Computed values

Within r2SCAN, rhombohedral TiZn4 in R-3m is found to have a net magnetic moment μ of 0.00 Bohr magnetons per atom. Within r2SCAN, orthorhombic Li6SrCa6 in Immm is found to have a net magnetic moment μ of 0.00 Bohr magnetons per atom. Within r2SCAN, rhombohedral Ba3Y4O9 in R3 is found to have a net magnetic moment μ of 0.00 Bohr magnetons per atom. Within r2SCAN+D4, monoclinic BiHgSbS4 in C2/m is found to have a net magnetic moment μ of 0.00 Bohr magnetons per atom.